DFT results

* ScCuSe2 (space group P-421m): optB88-vdW harmonic mean of the directional hole effective masses 0.430 mₑ
* NaLiCdTiO4 (space group I-4): GGA-PBEsol total (electronic + ionic) dielectric constant 8.1